First-principles data

SCAN predicts that monoclinic ordered Sc0.25In0.25Al0.5N (#6) (+1.5% biaxial strain in the (100) plane) has a calculated Eg of 2.4 eV.

MACE-MPA-0 (machine-learned potential) gives rhombohedral Al2LaBO6 (#155) a ΔEf of -2.7 eV atom⁻¹.

PBE predicts that hexagonal GaFe3Zr2 (#194) has an average DOS within approximately ±0.4 eV of the Fermi level of 0.720 states/eV per atom, a spin polarization P close to the Fermi level of -0.87 % and a maximum local spin moment of 1.617 μB.

LDA gives 3R-tungsten(IV) sulfide a calculated direct band gap of 1.734 eV. As measured, WS2 (R3m) has a smallest direct gap of 2.06 eV (3R, 77 K, A exciton transition energy, exciton binding not added).